r²SCAN+SOC gives Ru₂IrCuAl₂ (space group #22) a density of electronic states g(E) within roughly 0.2 eV on either side of the Fermi level of 0.806 states/eV per atom.